r²SCAN predicts that antimony incorporated on the tellurium sublattice (SbTe) (site 3 of 3) in Pb$_2$SeTe [Pm, No. 6] (1 of 6 replaced) has a lattice constant a of 6.407 Å, a lattice parameter b of 6.328 Å and a length of lattice vector c of 10.02 Å. r²SCAN predicts that MgCd$_6$Se$_3$Te$_4$ [R3m, No. 160] has a lattice constant a of 4.500 Å and a length of lattice vector c of 76.99 Å. r²SCAN predicts that Ca$_2$AlGeAs [P-1, No. 2] has a lattice constant a of 4.265 Å, a lattice parameter b of 6.613 Å and a length of lattice vector c of 8.734 Å. r²SCAN gives gallium incorporated on the indium sublattice (GaIn) in ZrRhNiIn [F-43m, No. 216] (1 of 8 replaced) a lattice constant a of 6.369 Å, an average nearest-neighbor distance at the 8-coordinate dopant site of 2.670 Å and a lattice volume change on a per-atom basis of -1.054 %. r²SCAN predicts that Ba$_4$Ir$_2$O$_9$ [P-3m1, No. 164] has a lattice constant a of 5.863 Å, a length of lattice vector c of 8.064 Å, a ρ$_{calc}$ of 7.456 g/cm3, an average nearest-neighbor distance of 2.165 Å and a Ba–neighbour distance averaged over the 6 closest atoms of 2.786 Å. rVV10 predicts that Ta substituting for Nb in ZrNbTe4 [P-3m1] (1 in 4) has a lattice constant a of 3.865 Å, a length of lattice vector c of 13.66 Å, an average nearest-neighbor distance at the 6-coordinate dopant site of 2.851 Å and a lattice volume change on a per-atom basis of 0.252 %. r²SCAN predicts that Pd$_{12}$AgSn$_3$ [P4/mmm, No. 123] has a lattice constant a of 4.006 Å and a length of lattice vector c of 15.84 Å. r²SCAN predicts that substitutional bromine (BrC) in diamond (carbon) (1 of 54 replaced) has a lattice constant a of 3.621 Å, an average nearest-neighbor distance at the 4-coordinate dopant site of 1.945 Å and a lattice volume change on a per-atom basis of 5.220 %. r²SCAN predicts that lead incorporated on the tungsten sublattice (PbW) in D019 WCo$_3$ [P6$_3$/mmc, No. 194] (1 of 6 replaced) has a lattice constant a of 5.100 Å, a length of lattice vector c of 4.120 Å, an average nearest-neighbor distance at the 12-coordinate dopant site of 2.615 Å and a lattice volume change on a per-atom basis of 2.086 %. r²SCAN gives V substituting for Nb in Nb2Co2GaSb [I-42d] (1 in 8) a lattice constant a of 5.796 Å, a length of lattice vector c of 11.56 Å, an average nearest-neighbor distance at the 10-coordinate dopant site of 2.711 Å and a lattice volume change on a per-atom basis of -1.047 %. HSE06 gives cobalt incorporated on the vanadium sublattice (Co$_{V}$) in calcium orthovanadate [C2/m, No. 12] (1 of 8 replaced) a lattice constant a of 9.979 Å, a lattice parameter b of 5.516 Å, a length of lattice vector c of 6.758 Å, an average nearest-neighbor distance at the 4-coordinate dopant site of 1.706 Å and a lattice volume change on a per-atom basis of 0.084 %. r²SCAN predicts that Ru$_2$CoNiAl$_4$ [I4/mmm, No. 139] has a lattice constant a of 4.165 Å, a length of lattice vector c of 11.50 Å, a ρ$_{calc}$ of 7.120 g/cm3, an average nearest-neighbor distance of 2.526 Å and a shortest interatomic distance d$_{min}$ of 2.522 Å. r²SCAN predicts that ZrVCu$_2$Ge$_4$ [P4mm, No. 99] has a lattice constant a of 3.691 Å and a length of lattice vector c of 8.934 Å. r²SCAN gives CsReCl$_6$ [R-3, No. 148] a lattice constant a of 9.442 Å, a length of lattice vector c of 8.922 Å, a ρ$_{calc}$ of 3.846 g/cm3, an average nearest-neighbor distance of 2.486 Å and a shortest interatomic distance d$_{min}$ of 2.320 Å. r²SCAN predicts that WC-type vanadium nitride has a lattice constant a of 2.731 Å, a length of lattice vector c of 2.639 Å, a ρ$_{calc}$ of 6.326 g/cm3, an average nearest-neighbor distance of 2.056 Å and a V–neighbour distance averaged over the 6 closest atoms of 2.056 Å. Measurements on VN (B1 rock-salt, Fm-3m) find a density of 6.04 g/cm³ (directly measured, not X-ray). r²SCAN gives iron incorporated on the nickel sublattice (FeNi) (4-fold site) in Ca$_2$Ni$_3$ZnSi$_4$ [C222, No. 21] (1 of 9 replaced) a lattice constant a of 5.632 Å, a lattice parameter b of 5.638 Å, a length of lattice vector c of 9.791 Å, an average nearest-neighbor distance at the 4-coordinate dopant site of 2.448 Å and a lattice volume change on a per-atom basis of 0.685 %. r²SCAN predicts that tin incorporated on the gallium sublattice (SnGa) in GaAl$_5$Sb$_6$ [R3, No. 146] (1 of 4 replaced) has a lattice constant a of 7.565 Å, a length of lattice vector c of 21.58 Å, an average nearest-neighbor distance at the 4-coordinate dopant site of 2.875 Å and a lattice volume change on a per-atom basis of 1.216 %. r²SCAN predicts that Hf$_2$Ga$_2$Al [P4/mbm, No. 127] has a lattice constant a of 6.639 Å and a length of lattice vector c of 4.016 Å. r²SCAN gives Ag substituting for Mg in Mg2Pb2SnS5 [C2/m] (1 in 6) a lattice constant a of 6.829 Å, a lattice parameter b of 3.943 Å, a length of lattice vector c of 16.86 Å, an average nearest-neighbor distance at the 6-coordinate dopant site of 2.814 Å and a lattice volume change on a per-atom basis of -0.307 %. HSE06 predicts that SrMgZn2F8 [Cmmm] has a lattice constant a of 6.738 Å, a lattice parameter b of 7.072 Å, a length of lattice vector c of 6.664 Å, a ρ$_{calc}$ of 4.128 g/cm3, an average nearest-neighbor distance of 2.060 Å and a shortest interatomic distance d$_{min}$ of 1.981 Å. PBEsol predicts that Ti$_5$Cr$_2$C$_2$N$_5$ [R3m, No. 160] has a lattice constant a of 2.981 Å and a length of lattice vector c of 50.01 Å. PBEsol gives Ba2AgSn2 [C2/m] a lattice constant a of 11.94 Å, a lattice parameter b of 5.063 Å, a length of lattice vector c of 12.21 Å, a ρ$_{calc}$ of 6.365 g/cm3, an average nearest-neighbor distance of 3.139 Å and a β (conventional cell) of 118.7 degrees. r²SCAN predicts that BaCu$_4$O$_4$ [P4/nbm, No. 125] has a lattice constant a of 6.408 Å and a length of lattice vector c of 6.492 Å. r2SCAN+rVV10 gives calcium incorporated on the indium sublattice (CaIn) in Bi2Te3-type indium(III) telluride [R-3m, No. 166] (1 of 14 replaced) a lattice constant a of 4.296 Å and an average nearest-neighbor distance at the 6-coordinate dopant site of 3.168 Å.